Calculated properties

r2SCAN predicts that GaRhCoZr (No. 216) has a bulk modulus of 175 GPa.
r2SCAN gives RuMg$_3$Sc$_2$ (No. 123) an interband imaginary permittivity ε″ at 3 eV of 11 and an interband imaginary permittivity ε″ at 5 eV of 4.4.
r2SCAN predicts that In$_4$Au$_3$Ba (No. 123) has an In quadrupolar coupling constant C$_Q$ (absolute value) of 70.4 MHz and a highest zero-field quadrupole resonance frequency of the In nuclei of 10.9 MHz.
r²SCAN+rVV10 gives InHg$_2$RbBr$_8$ (No. 2) an energy above the ground-state hull of 39 meV per atom, a crystal binding energy relative to isolated atoms of 2.32 eV/atom, a theoretical density of 5.18 g/cm³ and a DFT+SOC formation energy of -0.912 eV/atom.
r²SCAN+rVV10 gives C4H10INO (P21/c) an occupation n_2p per N atom of 3.3, a normalized first moment of the occupied N 2p projected density of states about the VBM of -7.82 eV, an occupation n_5p per I atom of 5.7 and a normalized first moment of the occupied I 5p projected density of states about the VBM of -0.45 eV.
r2SCAN predicts that In$_2$ScLa (No. 123) has a N_5d(E$_F$) of La in states/(eV·La atom) of 0.74, a N_4f(E$_F$) of La in states/(eV·La atom) of 0.14, a N_3d(E$_F$) of Sc in states/(eV·Sc atom) of 0.69, a N_5s(E$_F$) of In in states/(eV·In atom) of 0.059 and a N_5p(E$_F$) of In in states/(eV·In atom) of 0.28.
r²SCAN+rVV10 gives ZrI$_2$Cl (No. 38) a calculated direct band gap with SOC of 0.35 eV.
r²SCAN+U predicts that NiSr$_2$SbO$_6$ (No. 87) has a valence-band hole effective mass within the ab plane of 1.7 mₑ and a m$_h$* along c of 0.51 mₑ.
r2SCAN gives Ni$_5$LaB$_2$ (No. 71) a Drude plasma energy ħΩ_p of 3.94 eV, a root mean square (RMS) electron velocity on the Fermi surface of 4.08 ×10⁵ m/s, a ρ$_0$ × λ of 13.5 ×10⁻¹⁶ Ω m², a ħω_p,min of 3.25 eV, a largest principal value of ω$_p$ of 4.38 eV and a ρ × λ (best axis) of 11.7 ×10⁻¹⁶ Ω m².
r²SCAN+rVV10 gives CrPt$_3$Te$_8$ (No. 12) a C44 of 46.6 GPa, a C55 of 24.4 GPa, a C66 of 23.0 GPa, a C15 of -0.7 GPa, a C25 of -15.3 GPa and a C35 of 13.1 GPa.
r²SCAN+rVV10 gives CeK$_2$I$_4$Br$_2$ (No. 12) an energy above the ground-state hull of 60 meV per atom, a crystal binding energy relative to isolated atoms of 3.27 eV/atom, a theoretical density of 4.07 g/cm³ and a DFT+SOC formation energy of -1.601 eV/atom.
r2SCAN predicts that Al$_2$ZnPt$_4$La (No. 166) has an interband imaginary permittivity ε″ at 3 eV of 9.3 and an interband imaginary permittivity ε″ at 5 eV of 6.9.
r2SCAN gives LiMgGe (Pmmn) a mean Li Bader volume of 3.7 Å^3, a mean Mg Bader volume of 6.9 Å^3 and a mean Ge Bader volume of 41.5 Å^3.
r²SCAN+rVV10 shifted to the HSE06 gap predicts that Sn$_2$Cs$_2$Se$_3$ (No. 2) has a calculated absorption threshold measured from the band-gap energy of 0.09 eV, an optical absorption edge at 10 μm⁻¹ (direct transitions only) of 2.27 eV, an optical absorption coefficient for vertical transitions at a wavelength of 589 nm of 5.0 per μm and an ideal PCE at 0.5 μm absorber thickness (direct transitions only) of 23.2 %.
r²SCAN+rVV10 predicts that GdCsTe$_2$ (No. 166) has a Cs-site V$_{zz}$ of -10.1 ×10²¹ V/m², a quadrupole asymmetry parameter for cesium of 0.00, a Cs quadrupolar coupling constant C$_Q$ (absolute value) of 0.836 MHz, a highest zero-field quadrupole resonance frequency of the Cs nuclei of 0.179 MHz, a Gd-site V$_{zz}$ of 1.12 ×10²¹ V/m² and a quadrupole asymmetry parameter for gadolinium of 0.06.
r2SCAN predicts that NiSiAsO (P4/nmm) has an interband imaginary permittivity ε″ at 0.5 eV of 13, an interband imaginary permittivity ε″ at 0.75 eV of 17, an interband imaginary permittivity ε″ at 1 eV of 17, an interband imaginary permittivity ε″ at 1.25 eV of 15, an interband imaginary permittivity ε″ at 1.5 eV of 16 and an interband imaginary permittivity ε″ at 2 eV of 16.
r²SCAN+rVV10 gives Bi$_2$AgCsO$_4$ (No. 12) a calculated minimum direct band gap of 2.28 eV and a calculated E$_g$ (with SOC) of 2.09 eV.
r2SCAN predicts that Ni$_7$Ba$_3$B$_2$ (No. 166) has a ħω_p (intraband, unscreened) of 2.45 eV, a minimum Drude plasma frequency over polarization directions of 2.08 eV, an energy of the lowest plasmon mode of 9.81 eV, an α$_s$ (opaque sample) of 46 %, a fraction of daylight transmitted by a 10-nm-thick film of 25 % and a hyperbolic bandwidth of 0.00 eV.
r²SCAN+rVV10 predicts that 1T-molybdenum disulfide has a N_4d(E$_F$) of Mo in states/(eV·Mo atom) of 0.56 and a N_3p(E$_F$) of S in states/(eV·S atom) of 0.25.
r²SCAN+rVV10 gives PbInPuBr6 (P-31c) a separation of the two highest valence bands in the VBM spin channel of 0.00 eV and a ΔE to VB top of opposite spin of 0.41 eV.
r²SCAN+U gives LiMn(PO4)2 (P-1) an electron effective mass for density of states calculations of 12 mₑ, a 300 K effective density of conduction-band states N$_C$ of 1.1e+21 cm^-3, a separation between the lowest conduction band and the next one of the same spin of 0.96 eV, a hole mass of 4.8 mₑ, a hole density-of-states effective mass of 9.6 mₑ and an effective DOS N$_v$ (T = 300 K) of 7.5e+20 cm^-3.
r2SCAN predicts that GdPd<sub>2</sub>Ge<sub>2</sub> (I4/mmm) has a Gd-site V$_{zz}$ of -1.07 ×10²¹ V/m², a quadrupole asymmetry parameter for gadolinium of 0.04, a Gd quadrupolar coupling constant C$_Q$ (absolute value) of 32.8 MHz, a highest zero-field quadrupole resonance frequency of the Gd nuclei of 16.4 MHz, a Pd-site V$_{zz}$ of 1.83 ×10²¹ V/m² and a quadrupole asymmetry parameter for palladium of 0.03.
r2SCAN gives PtRhNiNb (No. 119) an interband imaginary permittivity ε″ at 0.5 eV of 60, an interband imaginary permittivity ε″ at 0.75 eV of 38, an interband imaginary permittivity ε″ at 1 eV of 34, an interband imaginary permittivity ε″ at 1.25 eV of 32, an interband imaginary permittivity ε″ at 1.5 eV of 27 and an interband imaginary permittivity ε″ at 2 eV of 31.
r²SCAN+rVV10 predicts that V$_5$FeTe$_{12}$ (No. 11) has an average volume per atom of 26.0 A^3/atom.